electron-impact dissociative attachment of SiH₂FCl gas forming SiH₂F and Cl⁻; r²SCAN-D4//ωB97X-D3(BJ) (remark: not checked against measurements); thermodynamic threshold energy at 0 K 1.22 eV
electron-impact dissociative attachment of SbFBr gas forming SbBr and F⁻; B2GP-PLYP-D3(BJ)//ωB97X-D3(BJ) (remark: not checked against measurements); thermodynamic threshold energy at 0 K 0.92 eV
gas-phase dissociative electron attachment e⁻ + PhNMe2 → C7H8N (SMILES C[N]c1ccccc1) + CH3⁻, parent molecule: N,N-dimethylaniline; r²SCAN-D4//ωB97X-D3(BJ) (remark: not checked against measurements); thermodynamic threshold energy at 0 K 2.74 eV
gas-phase dissociative electron attachment e⁻ + NiCl2(cod) → NiCl2⁻ + cod, cod: 1,5-cyclooctadiene; r²SCAN-D4//ωB97X-D3(BJ) (remark: not checked against measurements); thermodynamic threshold energy at 0 K -1.30 eV
gas-phase ion-pair formation e⁻ + La(tBu)Cl2 → La(tBu)Cl⁺ (rearranged) + Cl⁻ + e⁻; r²SCAN-D4//ωB97X-D3(BJ) (remark: not checked against measurements); thermodynamic threshold energy at 0 K 6.85 eV
gas-phase ion-pair dissociation e⁻ + MnOF → MnO⁺ + F⁻ + e⁻; r²SCAN-D4//ωB97X-D3(BJ) (remark: not checked against measurements); thermodynamic threshold energy at 0 K 10.30 eV
gas-phase dissociative electron attachment e⁻ + YCl2(OEt) → YCl(OEt) + Cl⁻; r²SCAN-D4//ωB97X-D3(BJ) (remark: not checked against measurements); thermodynamic threshold energy at 0 K 1.71 eV
gas-phase reaction e + NCl → Cl⁺ + N + 2e; CCSD(T)//ωB97X-D3(BJ) (remark: not checked against measurements); thermodynamic threshold energy at 0 K 15.52 eV